We ran r2SCAN+SOC on Mg2Ga5 (I4/mmm) (r2SCAN lattice parameters and atomic positions) and found that its ballistic-limit conductance per cross-sectional area, current crossing the (001) plane is 0.286 ×10¹⁵ S/m², its ballistic-limit conductance per cross-sectional area, current crossing the (100) plane is 0.424 ×10¹⁵ S/m², its ballistic-limit conductance per cross-sectional area, current crossing the (110) plane is 0.415 ×10¹⁵ S/m², its ballistic-limit conductance per cross-sectional area, current crossing the (101) plane is 0.351 ×10¹⁵ S/m² and its ballistic-limit conductance per cross-sectional area, current crossing the (111) plane is 0.373 ×10¹⁵ S/m².

When an O atom (bonded to 1 In, 1 Ga and 1 Zn; 3.00 Å from the defect) at an O vacancy (charge 0; the missing O was bonded to 2 In and 1 Ga; nearest metals Ga at 1.6 Å, In at 1.7 Å, In at 2.2 Å, Zn at 2.7 Å and Ga at 2.7 Å) in amorphous phase of In-Ga-Zn-O with 1:3:2 cation stoichiometry is calculated with LAK on r2SCAN geometries (remark: such values missed their lab check; a learned potential made the glass), the ¹⁷O C_Q is 3.22 MHz.

We ran RPBE//r2SCAN+rVV10 on the reaction AsH2C(CH3)3(g) → AsHC(CH3)3* + H* (dissociative adsorption) at facing atoms of two dimer rows (bare Si and bare Si) on (2×1) reconstruction of clean Si(001) (periodic cell with a 2.36 nm² cross section) (remark: not checked against measurements; a state with two lone dangling bonds may have a lower, spin-polarized form) and found that its reaction energy ΔE (separated reactants → product) is -1.28 eV.

We ran TASK on r2SCAN geometries on the monoclinic β polymorph of Ga2O3 (C2/m) with Ga-site Ge doping (site fraction 8.33%, dopant density 3.2×10²¹/cm³) (charge-neutral periodic doping, site bonded to 4 oxygen atoms, cell fixed to the undoped r2SCAN lattice, dopant site symmetry m, no spin-orbit interaction) (remark: not checked against measurements; another form is close in energy, and other methods may prefer it) and found that its relative band velocity at E_F (doped/undoped, with the dopant-array band-folding correction) is 1.06, its retained spectral weight (unfolded band, Fermi surface) is 75 %, its contribution of germanium orbitals to the band on the Fermi surface (FS) is 18 % and its site-projected band weight at the Fermi surface (replaced atom, before doping) is 4.0 %.

When substitutional Mo on the Cu site at the (111) extrinsic stacking fault in copper (Cu) (Fm-3m) is calculated with r2SCAN (remark: this method missed its lab check), the change in fault energy per 1% of sites, estimated for a dilute random solid solution is 3.9 mJ/m².

We ran PW6B95-D3(BJ)//ωB97X-D3(BJ) (ωB97X-V for some structures) on the gas-phase oxidative addition Ru(cymene) + SiH2Cl2 → RuH(SiHCl2)(cymene) (cymene: p-cymene) (remark: the same calculation in ωB97M-V missed its lab check on transition metals' reaction enthalpies) and found that its heat of reaction ΔH at 298 K is -259.3 kJ mol⁻¹.

We ran TASK on vacant O site near the boundary between non-crystalline HfO2 and non-crystalline In3GaZn2O8 (0.4 Å deep in the a-HfO2 layer measured from interface 1, bonded to 2 Hf, 1 In and 1 Zn) (remark: one site in one model; shallow levels aren't counted; includes a wider rearrangement of the stack; a lower structure may be missing) and found that its stable charge state at the VBM of amorphous In3GaZn2O8 is 2 e and its equilibrium defect charge in the n-type limit, E_F = E_C of amorphous In3GaZn2O8 is 0.00 e.

When a surface Rh atom (bonded to 9 Rh, and to C of the adsorbate; 0.1 Å above the adsorbate-free surface's top heavy atom; one of 3 alike) beside intact adsorbed CO on bare Rh(111) surface (surface coverage 1.01 nm⁻²) is calculated with r2SCAN+rVV10, the d_min(Rh–Rh) is 2.65 Å, the d_max(Rh–Rh) is 2.75 Å and the r(Rh_surf–C_ads) is 2.06 Å.